Computed values

## Si substituting for Co at the coincidence interface between O-terminated α-quartz SiO$_2$(0001) and B20 CoSi(001), 1 antisite/1.54 nm², 8:7 surface-cell match, twist angle 0°, strain in SiO$_2$ of 2.9% and 1.8%
GGA-PBEsol results
remark: not checked against measurements; an idealized interface, with no sites tried inside the SiO2; the partner has distorted; the host has moments that may be an artifact; the interface was relaxed in a higher electronic state
solute segregation energy to the energetically preferred site from a substitutional site in bulk CoSi (negative if bound): -3.99 eV